First-principles data

According to HSE06 on r2SCAN+rVV10 geometries, polar orthorhombic (Pca21) Hf0.5Zr0.5O2 with Ge on 6.25% of the cation sites ((001) film at -1% biaxial strain, one quasi-random Hf15Zr15Ge2O64 cell, uniform polarization reversal through the tetragonal structure) has a calculated band gap (at the transition state) of 5.72 eV.
At the r2SCAN meta-GGA level, a Zn atom (bonded to 4 O; to 3 O without the defect; 2.80 Å from the defect) at interstitial H (charge -1; as a hydroxyl; nearest metals Zn at 2.4 Å, Zn at 2.5 Å, In at 2.7 Å, Zn at 2.8 Å and Zn at 3.3 Å) in amorphous 1:1:2 indium-gallium-zinc oxide (remark: not checked against measurements; a learned potential made the glass; metals trap two of the electrons, and in HSE06 such forms are almost never as stable as charge +1; includes a lasting rearrangement of the glass; without the cell's charged background, about 0.2 eV higher per unit of positive charge; with the core hole its sign may differ) shows an initial-state Zn 1s binding-energy shift (relative to its element's mean in the defect-free film) of 0.08 eV and an initial-state Zn 1s binding-energy shift (relative to the same atom without the defect) of -0.78 eV.
According to optB88-vdW//rev-vdW-DF2, WO2 surface species on an WSi2(112) slab (tetragonal, Si-terminated) (remark: the same calculation in rev-vdW-DF2 missed its lab check on binding energies; the surface itself rearranges) has a harmonic free energy of adsorption at 10 Pa (200 °C) of -4.38 eV, a harmonic free energy of adsorption at 10 Pa (300 °C) of -4.09 eV and a harmonic free energy of adsorption at 10 Pa (400 °C) of -3.81 eV.
At the HSE06 hybrid DFT level, interstitial Ti in 4H-SiC (in its lowest form at each charge) (remark: not checked against measurements) shows a change in formation energy at a hydrostatic volume change of -1.5% (charge +1, Fermi level at the valence band top) of 267 meV, a change in formation energy at a hydrostatic volume change of +1.5% (charge +1, Fermi level at the valence band top) of -258 meV, a change in formation energy at -2% biaxial strain in the (001) plane (charge +1, Fermi level at the valence band top) of 934 meV, a change in formation energy at +2% biaxial strain in the (001) plane (charge +1, Fermi level at the valence band top) of -705 meV, a change in formation energy at -1% strain under uniaxial stress along [100] in the most favourable orientation (charge +1, Fermi level at the valence band top) of 231 meV and a change in formation energy at +1% strain under uniaxial stress along [100] in the most favourable orientation (charge +1, Fermi level at the valence band top) of -127 meV.